When a surface Ru atom (bonded to 9 Ru, and to N of the adsorbate; 0.1 Å above the adsorbate-free surface's top heavy atom; one of 4 alike) beside reacted Sn(NMe2)4 (split into C6H18N3Sn (on Ru) and C2H6N (on Ru)) on bare Ru(0001) surface (surface coverage 0.99 nm⁻²) is calculated with r2SCAN ΔSCF on r2SCAN+rVV10 geometries (remark: its lab check passed, but had no case like this; other products may be lower), the BE(Ru 3d5/2) relative to the Fermi edge with single-line experimental calibration is 279.79 eV, the ΔE_B(Ru 3d5/2) relative to the substrate line is -0.20 eV, the initial-state term of ΔE_B(Ru 3d5/2) relative to the substrate line is -0.17 eV and the screening component of the substrate-referenced ruthenium 3d5/2 binding-energy shift is -0.03 eV.